Task: estimate the DFT-r2SCAN result for ordered La3GeTe1.5S0.5 [P-1].
Answer: DOS within ~0.4 eV of EF 0.375 states/eV per atom

Q: What does HSEsol give for an ultrathin sheet of HfS6Zr2 [P-31m] (2L)?
A: The calculated band gap Eg is 1.9 eV.

Q: What does r²SCAN+D4 give for Cs substituting for Rb (Cs_Rb) in CCdFO3Rb [P-6c2] (substitution level 1/6) (remark: doubtful: it includes the strain energy of another functional's geometry)?
A: The substitutional energy is 0.1 eV.

Task: estimate the MEAM (force field) result for Co5Ni [P-62m].
Answer: mean atomic volume 11 Å3/atom

Task: estimate the TPSS result for PdSSe [P213] (remark: doubtful: it includes the strain energy of another functional's geometry).
Answer: heat of formation -0.2 eV per atom

Task: estimate the vdW-DF3-opt1 result for the (001) surface of AlCu2 [I41/amd] (t_film = 22.2 Å).
Answer: calculated band gap Eg 0.0 eV

Task: estimate the DFT-PBEsol result for the (10-10) surface of Ta2C [P-31m] (10.9 Å film).
Answer: specific surface energy 3.7 J m⁻²

Q: What does r²SCAN+D3(BJ) give for Ge substituting for Nb in 2H-NbS2 [P63/mmc] (1 in 8)?
A: The substitutional energy is 4.7 eV.

Q: What does DFT-HSE06 give for the (110) surface of RuTa4W [P4/mmm] (t_film = 9.0 Å)?
A: The WF is 4.7 eV.

Q: What does DFT-r2SCAN give for the (100) surface of LaHf2Ir2 [I4/mmm] (8.9 Å film)?
A: The specific surface energy is 1.8 J m⁻².

Q: What does DFT-r2SCAN give for Fe6Mn2Co [R-3] (remark: doubtful: the cell isn't fully relaxed)?
A: The DOS within ~0.4 eV of EF is 0.913 states/eV per atom, the near-EF spin polarization is -25.89 %, the maximum site-projected spin moment is 3.159 μ_B and the mixing energy relative to Fe2Co and Fe2Mn in the P-3m1 structure is -8.863 meV per atom.

Q: What does DFT-PBEsol give for the (110) surface of Mg2ScZn [P4mm] (13.3 Å film)?
A: The WF is 3.6 eV.

Q: What does PET-OMat-S (machine-learned potential) give for Pd2Sn2Y [P4/nmm] (remark: without LO-TO splitting)?
A: The highest phonon wavenumber at q = 0 (without LO–TO splitting) is 220 cm^-1.

Task: estimate the DFT-HSE06 result for the (100) surface of Au2Zn3 [Fdd2] (t_film = 9.2 Å).
Answer: WF 4.7 eV

Task: estimate the EV93 result for the (010) surface of Cu4ZnAl [C2/m] (7.0 Å film) (remark: doubtful).
Answer: DOS within ~0.2 eV of EF 0.370 states/eV per atom

Q: What does r²SCAN+D3(BJ) give for Sb substituting for Cu (Sb_Cu) in delafossite CuO2Y [R-3m] (substitution level 1/7) (remark: doubtful: the result may have an error that comes from the set-up or the analysis)?
A: The maximum site-projected spin moment is 0.269 μ_B.